{"formula": "Ag2CdSiSe3S", "sg": "P1", "xc": "r²SCAN", "mass fraction released as Se in the first step [%]": 12.6}